formula & theory & reactant Sn-S distance to the leaving group [Å] & summed Wiberg-Mayer bond order to the departing ligand & relaxed force constant of the bond that breaks [N/m] & QTAIM charge of the leaving ligand in the reactant [e] & bond snapping energy (electronic, unrelaxed fragments) [kJ mol⁻¹] \\
\hline
the gas-phase reaction SnCl2(SMe2) → SnCl2 + Me2S & PBE0-D3(BJ) & 2.772 & 0.49 & 49 & 0.16 & 99 \\